Q: What does Stillinger-Weber (force field) give for CdHg2Te3 [No. 36]?
A: The bulk elastic modulus is 42 GPa.

Q: What does r2SCAN give for GaPTe2Se2 [No. 1]?
A: The bulk elastic modulus is 18 GPa.

Task: estimate the PET-OMat-S (machine-learned potential) result for Ti2PdCu2Zn2 [No. 166].
Answer: bulk elastic modulus 123 GPa

Task: estimate the PET-OMat-S (machine-learned potential) result for Mg5MnPt6 [Immm].
Answer: bulk elastic modulus 128 GPa